When intergranular diffusion of Ge along the Σ5 (310)[001] symmetrical tilt boundary in fcc Au is calculated with DFT-PBEsol (remark: the same calculation in r2SCAN missed its lab check), the migration barrier of the pair of substitutional Ge and a vacancy on Au sites (along [001]) is 0.75 eV, the migration barrier of the pair of substitutional Ge and a vacancy on Au sites (along [1-30]) is 0.75 eV, the migration barrier of the Ge interstitial or interstitialcy (along [001]) is 0.45 eV and the migration barrier of the Ge interstitial or interstitialcy (along [1-30]) is 1.05 eV.